{"compound": "Ga4Al3As7", "space_group": "Cm", "system": "Cm order with 43% unlike pairs", "method": "GFN1-xTB (tight binding)", "E − E(Cm order, 48% unlike pairs) [meV atom⁻¹]": 1.887}